DFT results

## Sb_Si substitutional defect at the (131) twin boundary in C54-type TiSi2, one solute atom per 0.73 nm², with a the shortest axis and c the longest
r²SCAN results
remark: not checked against measurements
min E_seg vs. substitutional solute in bulk TiSi2 (E_seg < 0: segregation favored): 0.01 eV